ωB97M-V//r²SCAN+rVV10 gives HF on bare silicon(111), (2×2) with adatoms and rest atoms (coverage 0.65 per nm², reacted: split into F (on Si) and H (on Si), 1 F-H bond opened) (remark: the same calculation in r2SCAN+rVV10 missed its lab check; other products may be lower) a reactive adsorption energy from the gas (negative if exothermic) of -2.85 eV. rev-vdW-DF2//r²SCAN+rVV10 gives NF3 on clean monoclinic ZrO2(-111) (coverage 0.75 per nm², reacted: split into NO (with O from the surface, unbound) and 3 × F (on Zr), 3 F-N bonds opened) (remark: not checked against measurements; other products may be lower) a reactive adsorption energy from the gas (negative if exothermic) of -5.67 eV.